* Ag2CrBr6 (space group R-3, No. 148): r²SCAN (remark: doubtful: the smearing may have much effect on the result) net magnetic moment μ 0.21 Bohr magnetons per atom
* D019 WIr3 (space group P63/mmc), Co substituting for Ir, 1 in 18: r²SCAN+rVV10 substitution energy 0.70 eV